* gaseous Fe(CO)2(NO), name: dicarbonyl(nitrosyl)iron: ωB97M-V//ωB97X-D3(BJ) (remark: a ground state's spin is unsure; spin-contaminated) Fe 3d character of the added electron's orbital in the geometry-optimised anion 93 %, Fe 4s character of the added electron's orbital in the geometry-optimised anion 6 %, r.m.s. radius of the attached electron's orbital in the geometry-optimised anion 0.8 angstrom
* gaseous FeF2(CO)3, name: tricarbonyldifluoroiron: ωB97M-V//ωB97X-D3(BJ) (remark: a ground state's spin is unsure) Fe 3d character of the added electron's orbital in the geometry-optimised anion 69 %, C 2s character of the added electron's orbital in the geometry-optimised anion 10 %, C 2p character of the added electron's orbital in the geometry-optimised anion 8 %, F 2p character of the added electron's orbital in the geometry-optimised anion 7 %, r.m.s. radius of the attached electron's orbital in the geometry-optimised anion 1.2 angstrom
* gaseous Fe(allyl)2, name: bis(allyl)iron: ωB97M-V//ωB97X-D3(BJ) (remark: a ground state's spin is unsure) Fe 3d character of the added electron's orbital in the geometry-optimised anion 66 %, C 2p character of the added electron's orbital in the geometry-optimised anion 21 %, Fe 4s character of the added electron's orbital in the geometry-optimised anion 10 %, r.m.s. radius of the attached electron's orbital in the geometry-optimised anion 1.5 angstrom
* gaseous Fe(C4H6)(CO)2, name: (butadiene)dicarbonyliron: ωB97M-V//ωB97X-D3(BJ) Fe 3d character of the added electron's orbital in the geometry-optimised anion 48 %, C 2p character of the added electron's orbital in the geometry-optimised anion 32 %, O 2p character of the added electron's orbital in the geometry-optimised anion 16 %, fraction of the relaxed anion's excess-electron orbital outside the occupied free-atom shells 4 %, r.m.s. radius of the attached electron's orbital in the geometry-optimised anion 1.7 angstrom
* gaseous FeCp(SiH3)(CO)2, name: dicarbonyl(cyclopentadienyl)(silyl)iron: ωB97M-V//ωB97X-D3(BJ) Fe 3d character of the added electron's orbital in the geometry-optimised anion 55 %, C 2p character of the added electron's orbital in the geometry-optimised anion 24 %, C 2s character of the added electron's orbital in the geometry-optimised anion 11 %, fraction of the relaxed anion's excess-electron orbital outside the occupied free-atom shells 4 %, r.m.s. radius of the attached electron's orbital in the geometry-optimised anion 1.7 angstrom